We ran PBEsol on a substitutional Bi impurity at the Te site (site 1 of 3) in Ge2Se3Sn4Te3 (space group Pm, no. 6) (1 in 6) and found that its energy of substitution is 0.8 eV.
When the (11-20) face of BiLu2P (space group R-3m, no. 166) (6.0 Å film) is calculated with PBE, the theoretical energy band gap is 0.0 eV.
We ran PBEsol on the (100) surface of rutile CrO2 (space group P42/mnm) (11.0 Å film) and found that its E_surf is 1.1 J m⁻².
We ran PBE on CaSnTe2 (space group P4/mmm, no. 123) and found that its incompressibility is 39 GPa.
When GeSSc2Te3 (space group Imm2, no. 44) is calculated with PBE (remark: doubtful: it includes the strain energy of another functional's geometry), the formation energy is -0.9 eV atom⁻¹.
When the (001) face of CoCu2 (space group I4/mmm, no. 139) (11.0 Å film) is calculated with PBE, the DOS near E_F (about ±0.2 eV) is 0.885 states/eV per atom, the spin polarisation in the vicinity of the Fermi level is -61.22 % and the largest local spin magnetic moment μ_spin is 1.635 Bohr magnetons.
When the (11-20) face of CdSeSnTe (space group R3m, no. 160) (6.5 Å film) is calculated with PBE, the average nearest-neighbor distance ⟨d_NN⟩ is 2.758 angstrom, the height difference between the highest and lowest nuclei in the film is 5.405 angstrom and the closest atom–atom distance is 2.667 angstrom.
We ran vdW-DF-C09 on CsRbAgSbCl6 (space group F-43m) and found that its theoretical max. energy gap near E_F is 1.134 eV and its theoretical HOMO-LUMO gap is 1.134 eV.
When a neutral interstitial H atom in MoS3SeTi (space group P3m1, no. 156) (24-atom cell, from the pure elements) is calculated with r2SCAN+D3(BJ), the E_form is 0.2 eV.
When the (11-20) face of ordered Ga0.25Al0.75N (space group P3m1, no. 156) (6.3 Å film) is calculated with PBEsol, the average nearest-neighbor distance ⟨d_NN⟩ is 1.834 angstrom, the height difference between the highest and lowest nuclei in the film is 4.841 angstrom and the closest atom–atom distance is 1.786 angstrom.
When the (11-20) surface of Co3Ge2 (space group P-6m2) (3.9 Å film) is calculated with PBE, the WF is 4.6 eV.
When a substitutional Ta impurity at the W site in ordered Mo0.875W0.125 (space group Im-3m, no. 229) (1 in 4) is calculated with PBEsol, the energy of substitution is -0.5 eV.
When the (11-20) face of CHfNTi (space group R-3m, no. 166) (6.3 Å film) is calculated with PBEsol, the WF is 3.4 eV.
We ran PET-OMat-S (machine-learned potential) on a neutral missing As atom (next to 4 Al) in Al2As3Ga (space group P3m1, no. 156) (24-atom cell, from the pure elements) and found that its E_form is 3.7 eV.
We ran PET-OMat-S+D3(BJ) (machine-learned potential) on a 2D slab of As2Te3 (arsenic telluride) (space group C2/m, no. 12) (1 layer) and found that its formation energy is 0.1 eV atom⁻¹.
We ran PBEsol on a substitutional Zn impurity at the Al site in ordered Sc0.6Al0.4N (space group R-3m, no. 166) (1 in 8) and found that its energy of substitution is 4.0 eV.